DFT results

gas-phase silylation SiH2Cl2 + SiH2Cl2 → SiHCl2SiHCl2 + H2 by ωB97M-V//ωB97X-D3(BJ) (remark: not checked against measurements) => activation enthalpy at 298 K relative to the separated reactants on the singlet surface 280.2 kJ/mol
HF-mediated Si–N bond breaking with H3O⁺ participation in the Si(NHSiH3)3-NH2 cluster model of SiN_x in aqueous media, extra explicit H2O: 3, etchant: 1 mol/L, preassociated, mechanism: associative by PBE0-D3(BJ)/SMD//B3LYP-D4 (remark: this method missed its lab check; the change with temperature is unreliable; ωB97M-V's Si-N barriers are far below those from measured etch rates) => base-10 logarithm of the per-bond Eyring rate in s⁻¹ at 80 °C and a pre-associated etchant concentration of 1 mol L⁻¹ 6.9
gas-phase dissociative electron attachment e⁻ + c-C4H2F4 → C4H2F3 (SMILES F[C]1C=CC1(F)F) + F⁻, parent molecule: 3,3,4,4-tetrafluorocyclobutene by PBE0-D3(BJ)//ωB97X-D3(BJ) (remark: not checked against measurements) => minimum energy thermochemically required for the reaction at 0 K 1.48 eV
missing O atom near the interface of amorphous SiO2 with amorphous InGaZnO4, 0.3 Å deep in the a-SiO2 layer measured from interface 1, bonded to 1 In, 1 Si and 1 Zn by HISS (remark: one site in one model; one charge is only metastable; a nearby site is lower; a lower state of another sort isn't counted; not converged with the cell's size; the same calculation in HSE06 missed its lab check) => thermodynamic transition level ε(+2/+1) relative to the valence band maximum of amorphous InGaZnO4 3.62 eV
amorphous SiBCN with 8 at.% H (Si28B24N54C8H10 model), reaction B-N + H2 → B-H + H-N of one molecule with one B-N bond, one typical site, d(B–N) = 1.49 Å, attacked B bound to 2 N + 1 C, leaving N to 1 B + 2 Si, ∠(attacked–leaving–neighbor) = 104°, 129° by rev-vdW-DF2 on r2SCAN+rVV10 geometries (remark: the same calculation in r2SCAN+rVV10 missed its lab check on reaction energies; the glass is a bond-switching model; this glass's gap and easiest reactions may be those of defects) => reaction energy ΔE referenced to the isolated molecule and the bare glass, negative if favorable 0.37 eV
perovskite SrTiO3 with 3 Ba for Sr in 4 formula units, lowest arrangement found, (001) film at -3% biaxial strain, space group P4mm, pseudocubic axes a ≤ b by PBEsol on r2SCAN+rVV10 geometries (remark: not checked against measurements; for one orientation of the dopants) => a-axis Born effective charge averaged over the Ti atoms 6.97 e, mean Born effective charge Z*bb of Ti 6.97 e, average Born effective charge of Ti along the c axis 4.93 e, a-axis Born effective charge averaged over the O atoms -3.23 e, mean Born effective charge Z*bb of O -3.23 e, average Born effective charge of O along the c axis -2.59 e
bare W(110) surface, reaction Zr(NMe2)4 → Zr(NMe2)3* + NMe2* (Zr(NMe2)4 = tetrakis(dimethylamido)zirconium) at a full inhibitor layer of butanethiol (bound by BuSH → C4H9* + S* + ½ H2; 2.7 per nm²), cell footprint 1.48 nm², gas pressure set to 10 Pa by transition-state theory on optB88-vdW//r2SCAN+rVV10 (remark: not checked against measurements; from a constrained structure, not a true saddle; the inhibitors move aside, over an unknown barrier; the product can fall back, so it assumes a further step that takes 1 s; the top may be a constrained point on the way into the layer; with estimated vibrations) => log10 of the net rate per site in s⁻¹ at 150 °C, for this reaction in the absence of competing ones -7.7, log10 of the net rate per site in s⁻¹ at 250 °C, for this reaction in the absence of competing ones -10.2, log10 of the net rate per site in s⁻¹ at 350 °C, for this reaction in the absence of competing ones -11.8
Rh(OAc)2 + OAc dissociation channel of the isolated Rh(OAc)3 molecule by r2SCAN-D4//ωB97X-D3(BJ) (remark: not checked against measurements) => bond dissociation energy at 0 K 3.06 eV
molecule of N2 occupying an interstice of the amorphous In2O3 network, q = 0, uncoordinated N2 molecule, no metal bonded to either N by DFT (r2SCAN) (remark: a learned potential made the glass) => N–N bond length 1.094 Å, highest local vibrational mode frequency of the defect (harmonic, frozen host) 2380 cm-1, avg. Bader charge per atom of that N -0.07 e
ring opening of adsorbed cyclo[C(CH2CH3)(O)CHCHCHCH] to CH3CH2C(O)CHCHCHCH* on Co(0001) by harmonic transition-state theory on RPBE//rev-vdW-DF2 => log10 of the rate constant of the forward reaction in s⁻¹ at 200 °C 7.4, log10 of the rate constant of the forward reaction in s⁻¹ at 300 °C 8.4, log10 of the rate constant of the forward reaction in s⁻¹ at 400 °C 9.1, log₁₀ of the backward rate constant kb (s⁻¹) at 300 °C 7.1
amorphous Zn2SiO4, reaction Si-O + H2O → Si-OH + H-O of one molecule with one Si-O bond, mean over 3 typical bonds by PBE0-D3(BJ) on r2SCAN+rVV10 geometries (remark: the same calculation in r2SCAN+rVV10 missed its lab check on reaction energies; a learned potential made the glass; the search is unsure in glasses with a metal; at some sites the attacked bond doesn't fully break; at some sites it includes a lasting rearrangement of the glass) => reaction energy ΔE referenced to the isolated molecule and the bare glass, negative if favorable 0.44 eV
an extra Ru atom in amorphous SiBCN with 8% H, charge +1, mean over cells by DD-PBE0 on r2SCAN geometries (remark: not checked against measurements; the glass is a bond-switching model; the guest binds to a flaw of the glass in some cells; charge or spin leaves the guest in some cells; an electronic state is unsure) => migration barrier over 10 Å from the lowest-energy site 3.30 eV